With HSE06 on r2SCAN geometries, we obtain for an O atom (bonded to 2 In, 1 Ga and 1 Zn; 3.03 Å from the defect) at an O vacancy (charge 0; the missing O was bonded to 3 Ga; nearest metals Ga at 1.2 Å, Ga at 1.7 Å, Ga at 3.0 Å, Zn at 3.1 Å and Ga at 3.5 Å) in amorphous In-Ga-Zn oxide (In:Ga:Zn = 1:4:1) (remark: such values missed their lab check; a learned potential made the glass) a ¹⁷O quadrupolar coupling constant C_Q of 2.76 MHz.

With PW6B95-D3(BJ)//ωB97X-D3(BJ), we obtain for the product complex of the gas-phase ligand exchange Nb(CH3)2F3 + Al(CH3)3 → Nb(CH3)3F2 + Al(CH3)2F (singlet) (remark: not checked against measurements) a 298 K enthalpy referenced to the isolated reactants of -133.2 kJ mol⁻¹.

Calculations on zinc-doped Hf0.5Zr0.5O2, antipolar orthorhombic phase (Pbca), 3.12% of cation sites doped, 1.56% of oxygen sites vacant as compensation (clamped to the polar phase's (111) plane at 0% biaxial strain, in its own lowest orientation, one quasi-random Zr16Hf15ZnO63 cell) with GGA-PBEsol (remark: not checked against measurements) yield an energy difference from the polar Pca2_1 film, E − E_film(Pca2_1) of -8.0 meV per formula unit.

Calculations on an O atom (neighbours Ga at 1.90 Å (which has 5 O), In at 2.17 Å (6 O), In at 2.23 Å (4 O), In at 2.41 Å (5 O); 2.73 Å from the defect) at interstitial H (charge -1; as H on metal; nearest metals Zn at 1.7 Å, In at 1.8 Å, Zn at 2.8 Å, Ga at 3.1 Å and In at 3.2 Å) in amorphous oxide with a metal composition of In:Ga:Zn = 3:1:1 with HSE06 ΔSCF on r2SCAN geometries (remark: not checked against measurements; a learned potential made the glass; usually not the lowest form at this charge; without the cell's charged background, about 0.2 eV higher per unit of positive charge) yield a core-electron binding energy shift ΔCEBE of O 1s from the O mean in the defect-free film of -0.04 eV.

With r2SCAN on r2SCAN+rVV10 geometries, we obtain for a Ge atom (in GeH3; bonded to 3 H, and to Pt of the surface) of the adsorbed product of the step GeH4 → GeH3* + H* on pristine platinum (111) substrate (coverage 0.94 per nm²) (remark: the program warned about the relaxation's electronic state; the product may have lower forms) a Ge Bader charge (ground state) of 1.19 e, a Bader charge of Ge with the core hole (hole charge included) of 1.05 e and an extra electrons in the adsorbate's Bader volumes with the core hole relative to the ground state (overestimate of charge transfer) of 0.76.

With r²SCAN, we obtain for Cu(Al) in alpha-Al2O3 (R-3c) (net spin 1 μB at charge -1 and 0 μB at charge -2) (remark: from an extrapolated curve; such barriers missed their lab check, and real ones can be far lower) a hole capture barrier Eb (classical, CCD, initial charge state q = -2) of 1.50 eV.

With HSE06 on r2SCAN+rVV10 geometries, we obtain for Pca2₁ HfO2 with 6.25% Mg on cation sites, compensated by vacancies on 3.12% of O sites ((001) film at -2% biaxial strain, one quasi-random Hf30Mg2O62 cell, uniform polarization reversal with the polar and spacer layers swapping roles) (remark: not checked against measurements) a polarisation switching barrier of 64.7 meV per formula unit.

Calculations on Ru(Bi) in tellurobismuthite (Bi2Te3) with DD-RSH-CAM yield a minimum Ru–Te interatomic distance in charge state 0 of 2.71 Å, an off-centre displacement of the Ru atom at charge 0 of 0.32 Å, a minimum Ru–Te interatomic distance in charge state -1 of 2.68 Å and an off-centre displacement of the Ru atom at charge -1 of 0.31 Å.